DFT results

ωB97M-V/C-PCM//B3LYP-D4 gives the aqueous cleavage of the Ge-H bond of GeH(GeH3)2-H (a cluster model of germanium) by two HF (direct mechanism with no adduct intermediate, 3 additional explicit waters, preformed etchant complex at 1 mol/L) (remark: this method missed its lab check; the change with temperature is unreliable; ωB97M-V's barriers for Ge and SiGe are far above those from measured etch rates) a log10 k (Eyring, per bond, k in s⁻¹, 80 °C, 1 M preassociated etchant) of -11.3.

r²SCAN+rVV10 gives the H-capped Si(100)-(2×1) dimer surface, one H per dimer atom, after I substitution of 1.7 H per square nanometre (cell area 1.18 nm²) a number of broken back bonds per cell of 0.0.

r²SCAN on r²SCAN+rVV10 geometries gives a Cl atom (bonded to 3 Cu of the surface; one of 3 alike) of reacted SbCl3 (split into Sb (on Cu) and 3 × Cl (on Cu)) on pristine copper (111) substrate (surface coverage 1.14 nm⁻²) (remark: other products may be lower) a ground-state partial charge on Cl from Bader analysis of -0.53 e, a QTAIM charge of Cl in the presence of the core hole, including the hole's charge of -0.02 e, an increase in the adsorbate's Bader electron population with the core hole (an overestimate of the charge transfer) of 0.61 and an initial-state Cl 2p3/2 CLS range over like atoms (max − min) of 0.05 eV.

r²SCAN-D4//ωB97X-D3(BJ) predicts that gaseous MoCl3(OtBu)⁻ (quartet, anion of: (tert-butoxo)trichloromolybdenum) (remark: the doublet is spin-contaminated, so the true gap may differ much) has an electronic energy difference E(doublet) − E(quartet) of 0.48 eV.